{"compound": "a shorted capacitor of polar (Pca21) Hf0.5Zr0.5O2 (001) between O-ended IrO2(100) electrodes", "system": "8 cation planes thick, ordered alloy, rutile IrO2 strained to fit the film, abrupt single-domain model, polarization counted from cubic fluorite, with 1/2 O removed for each outermost cation at its top interface, at the top electrode", "method": "TASK on r²SCAN+rVV10 geometries", "remark": "the same calculation in r2SCAN+rVV10 missed its lab check; an electrode reconstructed; includes any change in the interface's bonding", "change in electron Schottky barrier height on polarization reversal (P away from minus toward the electrode) [eV]": 0.66}
{"compound": "an N vacancy with added H near the interface of SiO2 on the polar faces of GaN", "system": "3.9 Å into the GaN from interface 1, the Ga face, (0001), of GaN against SiO2", "method": "hybrid DFT (HSE06)", "remark": "one site in one model; this method missed its lab check", "isotropic 69Ga hyperfine splitting constant of the atom bearing the most spin density, in the +1 charge state [MHz]": 859.6}
{"compound": "pristine Ta(110)", "system": "surface Ta atom (bonded to 10 Ta, and to 2 Cl and W of the adsorbate; 0.2 Å above the adsorbate-free surface's top heavy atom) beside reacted WCl5 (split into ClW (on Ta) and 4 × Cl (on Ta)), adsorbate coverage of 0.81 per nm²", "method": "r²SCAN ΔSCF on r²SCAN+rVV10 geometries", "remark": "its lab check passed, but had no case like this; other products may be lower", "Ta 4f7/2 core-level binding energy relative to E_F (calibrated against one experimental peak) [eV]": 22.49, "ΔE_B(Ta 4f7/2) relative to the substrate line [eV]": 0.92, "ΔBE_initial(Ta 4f7/2) vs. substrate peak [eV]": 1.00, "Ta 4f7/2 final-state shift vs. the substrate line [eV]": -0.08}
{"compound": "gaseous LuI", "system": "name: lutetium monoiodide", "method": "binary-encounter-Bethe (BEB) theory on G0W0 levels//ωB97X-D3(BJ)", "remark": "not checked against measurements", "total electron ionization (EI) cross-section maximum [Å²]": 11.4, "electron energy E_max at peak ionization cross section [eV]": 53}
{"compound": "wet chemical oxidation of the Ge-Te bond in GeTe (cluster model GeH₂(OH)-TeGeH₃) by aqueous Br₂", "system": "with 3 extra water molecules treated explicitly, 1 mol L⁻¹ etchant, oxidation via a multistep mechanism", "method": "ωB97M-V/SMD//B3LYP-D4", "remark": "this method missed its lab check", "gas-phase electronic contribution to the activation free energy at 25 °C [kJ mol⁻¹]": -74.9, "contribution of implicit solvation to the free energy of activation at 25 °C [kJ mol⁻¹]": 33.5, "ΔZPVE term in ΔG‡ (25 °C) [kJ mol⁻¹]": 9.0, "finite-temperature enthalpy correction to the Gibbs free energy barrier (without ZPVE) at 25 °C [kJ mol⁻¹]": -2.6}
{"compound": "wurtzite ZnO", "space_group": "P63mc", "system": "Ag on Zn's site next to N on O's site, in its lowest form at each charge", "method": "hybrid DFT (HSE06)", "remark": "its two charges lie on unlike sites or axes; not checked against measurements", "(2+/0) transition level above the valence band [eV]": 1.03, "∂(ε(+2/0) − E_VBM)/∂P [meV/GPa]": -54, "shift per unit pressure of the (+2/0) trap depth measured from the conduction band edge, E_C − E_T [meV/GPa]": 71}
{"compound": "cubic diamond (C)", "system": "Cᵢ–B_{C}, charge 0, spin 1/2, about Cs symmetry, nucleus: C with 4 C at 1.49 to 1.55 Å, 3.41 Å from the atom with the most spin, mean of 2 alike", "method": "r²SCAN on HSE06 geometries", "remark": "in a test radical the isotropic part was over 25% off the all-electron value", "¹³C isotropic hyperfine parameter a_iso [MHz]": 15.3, "dipolar part of the ¹³C hyperfine interaction, (A∥ − A_iso)/2 [MHz]": 1.69}
{"compound": "GaP (F-43m) with Zn on 3.12% of the Ga sites (7.7×10²⁰ cm⁻³)", "system": "periodic array of neutral dopants, at the undoped r2SCAN lattice", "method": "DFT (r2SCAN)", "remark": "not checked against measurements", "average linear lattice strain if the cell were allowed to relax [%]": -0.037, "solute lattice expansion coefficient (linear strain per solute number density) [Å^3]": -0.48, "theoretical strain-induced band-gap shift (dopant lattice strain only) [eV]": -0.002}